First-principles data

Formula, Space group, System, measured, Functional, Result
B5As3S3, Pna21, -, -, HSE06, theoretical minimum direct energy gap 2.30 eV; bandgap calculated with spin–orbit coupling (SOC) 2.27 eV
cubic In7Cl9 (indium chloride), Pa-3, -, -, r²SCAN+rVV10, net spin moment 0.00 μB/atom
brannerite-type MgV2O6, -, -, -, r²SCAN, rigidity modulus 39 GPa; modulus of elasticity in tension 96 GPa
hexagonal YCo3B2 (yttrium cobalt boride), P6/mmm, spin polarization neglected, "YCo3B2 (P6/mmm): band gap 0 eV (a metal, no gap)", r²SCAN, theoretical band gap 0.00 eV
Li4MgGa2SnO8, P43212, -, -, r²SCAN, net spin moment 0.00 μB/atom
La6Mg5Be7P6N24, P1, -, -, "r²SCAN+U, at the ground state's structure", estimated energy of the trivalent cerium 5d state below the bottom of the conduction band 0.39 eV
orthorhombic Cs12Ag5BiCuTa5Te24, F222, -, -, r²SCAN+rVV10, E_f -0.74 eV/atom
orthorhombic Sn3O2F2, Cmc21, -, -, r²SCAN, volumetric mass density 5.52 g/cm^3; E_compound − E_competing phases 35 meV atom⁻¹; cohesive energy (E_coh) 4.26 eV/atom
rhombohedral AgNiAlCl6 (silver nickel aluminum chloride), R3, -, -, r²SCAN, E_f -1.26 eV/atom
rhombohedral PdAlTe2 (palladium aluminum telluride), R-3m, -, -, r²SCAN+rVV10, volumetric mass density 6.63 g/cm^3; E_compound − E_competing phases 168 meV atom⁻¹; cohesive energy (E_coh) 3.67 eV/atom; density of states at the Fermi level 0.46 per eV per atom
monoclinic Pb2ZrTiO8 (lead zirconium titanium oxide), P2/c, -, -, G0W0 from r²SCAN, theoretical electronic energy gap Eg in the G0W0 approximation 3.24 eV
monoclinic CaLaAlTiO6, Pc, -, -, r²SCAN, net spin moment 0.00 μB/atom
monoclinic Sr6Zr3O10S2, P21/c, -, -, r²SCAN, rigidity modulus 59 GPa; modulus of elasticity in tension 148 GPa
hexagonal Sc3Mo2Pb2B8 (scandium molybdenum lead boride), P-6m2, -, -, r²SCAN, E_f -0.57 eV/atom
orthorhombic HfTi2AlN (hafnium titanium aluminum nitride), Cmcm, -, -, r²SCAN, net spin moment 0.00 μB/atom
tetragonal Li2BaSnTe4 (lithium barium tin telluride), I-42m, -, -, r²SCAN+rVV10, volumetric mass density 4.88 g/cm^3; cohesive energy (E_coh) 3.43 eV/atom